Task: estimate the Boltzmann equation in PET-MAD, on a structure that the potential relaxed and DFT didn't result for ZnO [P6cc] (temperature: 300).
Answer: MLIP-BTE ⟨κ_lat⟩ at 300 K 11.23 W/m·K, orientation-averaged phonon thermal conductivity at 300 K excluding phonon-isotope scattering (BTE with MLIP force constants) 11.67 W/m·K, phonon ⟨Γ/ω⟩ at 300 K (MLIP, BTE) 2.35 %, κC/(κP + κC) at 300 K (phonon BTE, ML potential) 3.37 %, Γ_4ph/Γ_total of heat-carrying modes (300 K, BTE, ML potential) 10.2 % and phonon mean free path at which the normalized cumulative κL reaches 0.5 (BTE with an MLFF, T = 300 K) 147.2 nm
As measured, ZnO (hexagonal, P63mc) has a thermal conductivity of 54 W/(m K) (300 K, mean over crystal axes).

Task: estimate the r²SCAN result for Mg2BeN2 [R-3m] (temperature: 300, grain: 20).
Answer: highest principal lattice thermal conductivity (LTC) at 300 K from an r2SCAN phonon BTE calculation 41.29 W/m·K, isotopically pure average lattice thermal conductivity at 300 K (r2SCAN, BTE) 41.04 W/m·K, four-phonon contribution to the total scattering rate of heat-carrying phonons at 300 K (BTE, r2SCAN) 4.1 %, mean free path above which phonons carry half of the heat at 300 K (Boltzmann transport, r²SCAN) 58.5 nm, aa component of the lattice thermal conductivity tensor at 300 K (BTE with r2SCAN force constants) 41.29 W/m·K and component of the lattice thermal conductivity tensor along b at 300 K (DFT-r2SCAN, BTE) 41.29 W/m·K